Calculated properties

Calculations on Ti5NbN6 in P-3m1 (+1.5% uniaxial strain along [1-100]) with GFN1-xTB (tight binding) yield a ΔE vs. the undeformed cell of 2.111 meV per atom and a uniaxial stress (+ tensile, − compressive) of 4.497 GPa.

Calculations on inverse spinel Ga2MgO4 in Imma (uniaxial strain ε = -1.6% along [010]) with r²SCAN yield a ΔE vs. the undeformed cell of 2.327 meV per atom and a uniaxial stress (+ tensile, − compressive) of -4.645 GPa.

With GGA-PBE, we obtain for cubic ZrBaO3 in Pm-3m (uniaxial strain ε = +0.5% along [111]) a ΔE vs. the undeformed cell of 0.213 meV per atom and a uniaxial stress (+ tensile, − compressive) of 1.065 GPa.

With rigid-ion Morse (force field), we obtain for Zn3SiO5 in P4/nmm (biaxial ε∥ = +0.5%, (001) plane) a ΔE vs. the undeformed cell of 0.323 meV per atom and an average in-plane stress (tensile positive) of 0.992 GPa.

With GFN1-xTB (tight binding), we obtain for MoWSSe3 in P3m1 (biaxial ε∥ = -2%, (0001) plane) a ΔE vs. the undeformed cell of 8.847 meV per atom and an average in-plane stress (tensile positive) of -3.922 GPa.

Calculations on InZnLu6C2 in P4/mmm (+0.75% [001]/[110] shear strain) with PET-OMat-S (machine-learned potential) yield a ΔE vs. the undeformed cell of 0.209 meV per atom and a shearing stress of 0.430 GPa.

With GGA-PBE, we obtain for NbPb2LaO6 in Amm2 ((001) in-plane biaxial strain of +1.5%, no out-of-plane cell relaxation) a ΔE vs. the undeformed cell of 3.311 meV per atom and an average in-plane stress (tensile positive) of 2.125 GPa.

With GGA-PBE, we obtain for CaRh2O4 in Fd-3m (+3% shear strain between [001] and [110]) a ΔE vs. the undeformed cell of 2.119 meV per atom and a shearing stress of 1.788 GPa.

Calculations on HgCd2SeTe2 in P3m1 ((0001) in-plane biaxial strain of +1.5%, no out-of-plane cell relaxation) with PET-MAD-S 1.6 (machine-learned potential) yield a ΔE vs. the undeformed cell of 4.089 meV per atom and an average in-plane stress (tensile positive) of 1.261 GPa.

With GGA-PBEsol, we obtain for rock-salt PbSe in Fm-3m (-0.5% biaxial strain in the (111) plane) a ΔE vs. the undeformed cell of 0.342 meV per atom and an average in-plane stress (tensile positive) of -0.367 GPa.

With MACE-MPA-0 (machine-learned potential), we obtain for Pd2Ir2GeSi in P3m1 (biaxial ε∥ = +1.5%, (10-10) plane) a ΔE vs. the undeformed cell of 3.380 meV per atom and an average in-plane stress (tensile positive) of 2.408 GPa.

With GFN1-xTB (tight binding), we obtain for SnSi5 in C2/m (biaxial ε∥ = -1.5%, (100) plane) a ΔE vs. the undeformed cell of 4.966 meV per atom and an average in-plane stress (tensile positive) of -2.292 GPa.

Calculations on a sheet of NiV2O6 (+0.5% biaxial strain in its plane) with SevenNet-l3i5 (machine-learned potential) yield a ΔE vs. the undeformed cell of 0.204 meV per atom and a mean normal membrane stress (tension positive) of 0.382 N/m.

With SevenNet-0 (machine-learned potential), we obtain for Fe2BiTiO6 in R3 (uniaxial strain ε = -0.75% along [0001]) (remark: not the ground state) a ΔE vs. the undeformed cell of 0.214 meV per atom and a uniaxial stress (+ tensile, − compressive) of -0.756 GPa.

Calculations on Zn2AsBr in R3m (+1.5% [0001]/[1-100] shear strain) with DFT-LDA yield a ΔE vs. the undeformed cell of 0.149 meV per atom and a shearing stress of 0.133 GPa.

Calculations on wurtzite InN in P63mc (-1.5% biaxial strain in the (11-20) plane) with PW91 yield a ΔE vs. the undeformed cell of 4.703 meV per atom and an average in-plane stress (tensile positive) of -3.071 GPa.